DFT results

crystal  symmetry  system  functional  ΔH_sol(H on N site) [eV]  E_sol(H_N) at the solubility limit [eV]  H_N defect relaxation volume ΔV_rel [Å3]
Ti3GeN2  P6_3/mmc, hexagonal  H at infinite dilution  r2SCAN meta-GGA  0.31  0.51  0.8